[PET-OMat-S (machine-learned potential)] In3BN3P in P3m1 (remark: without LO-TO splitting): top zone-centre optical mode = 911 cm^-1